Formula; Symmetry; System; Functional; Remark; E_vac − E_VBM [eV]; lab value
Mg3O5Zn2 (100); C2/m; thickness t = 4.3 Å; LDA; -; 4.4; -
MoS2Se2W; Cm; 2D form, 3-layer stack; HSE06@PBE; doubtful; 5.1; -
B3 MgO (110); -; thickness t = 11.2 Å; PBE; -; 5.5; MgO (Fm-3m): ionisation energy 6.7 eV (MIES)
HfO2; -; (010) slab, ca. 8 Å thick, outermost hafnium exchanged for tungsten; r²SCAN; -; 5.8; -
hexagonal GaTe; -; 2D form, number of layers: 1; r2SCAN+D3(BJ); -; 5.5; GaTe (C2/m): ionisation energy 4.95 eV
O3PbS (010); P21/m; thickness t = 8.1 Å; HSE06@PBE; -; 6.8; -
SSeSn2 (100); Pmn21; thickness t = 6.2 Å; PBE; -; 5.1; -
AlGaInP3 (11-20); P3m1; thickness t = 7.9 Å; PBE+D3; -; 5.5; -
Pb2SSe; -; 2D form; rSCAN; doubtful; 4.4; -
GeSi5 (11-20); P3m1; H-terminated 7.8 Å slab; WC; -; 4.6; -
zinc-blende CdS (110); -; thickness t = 6.3 Å; LDA; -; 6.1; CdS (phase not stated): ionisation energy 6.7 eV (single crystal, (110) face, 1x1 surface)
Cl2N2TiZr; P2/m; 2D form, 2-layer stack; r²SCAN; -; 6.9; -
GeS2Se2Sn; -; 2D form; PBEsol; -; 5.9; -
AlGa2P3 (11-20); P3m1; thickness t = 5.8 Å; PBE; -; 5.5; -
Cd5STe4 (11-20); R3m; thickness t = 4.6 Å; r²SCAN; -; 5.8; -
rock-salt ClNa (001); Fm-3m; thickness t = 11.2 Å; PBEsol; -; 6.7; ClNa (Fm-3m): ionisation energy 9 eV